* free-standing (110) slab of polar orthorhombic (Pca21) ZrO2 with 8 cation layers, polar axis along c, 3 O per surface replaced by 2 F each, per 37 Å² cell: r2SCAN+rVV10 (remark: not checked against measurements; it may have no barrier to the lower form; only metastable) mean bond distance for surface fluorine with 1 nearest-neighbour cation 1.88 Å, average Bader charge of surface F bonded to 1 cation -0.65 e, mean cation–F bond length for 2-coordinate F at the surface 2.16 Å, mean Bader charge q_B of μ_2-F at the surface -0.76 e, mean cation–F bond length for 3-coordinate F at the surface 2.27 Å, mean Bader charge q_B of μ_3-F at the surface -0.78 e
* free-standing (111) slab of polar orthorhombic (Pca21) Hf0.5Zr0.5O2 with 10 cation layers, c-axis polarization, plane-by-plane Hf/Zr alternation, 1 extra F⁻ on the + surface and as many F in place of O on the − surface per 45 Å² cell: r2SCAN+rVV10 (remark: not checked against measurements) ⟨d(F–cation)⟩ for F bound to 1 cation, positive polar face 1.98 Å, mean Bader charge on F coordinated by 1 cation(s), positive face of the polarisation -0.75 e, avg. O bond length (O CN = 2, positive polar face) 2.00 Å, mean net Bader charge of O coordinated to 2 metal atoms at the positive polar face -1.24 e, avg. O bond length (O CN = 3, positive polar face) 2.17 Å, mean net Bader charge of O coordinated to 3 metal atoms at the positive polar face -1.33 e